Simulation summary

1. MgNbRuNi (space group #216): PBEsol N(E) within ~0.2 eV of E<sub>F</sub> 0.847 states/eV per atom, avg. Fermi velocity v<sub>F</sub> 3.147 10⁵ m/s, unscreened plasma energy averaged over polarisation directions 4.369 eV, ρ<sub>0λ</sub> averaged over transport directions 8.760 10⁻¹⁶ Ω m²
2. CdPbBi₂ (space group I4̄2d, #122): r²SCAN N(E) within ~0.4 eV of E<sub>F</sub> 0.230 states/eV per atom, highest Γ-point phonon frequency of the simulation cell 129.0 1/cm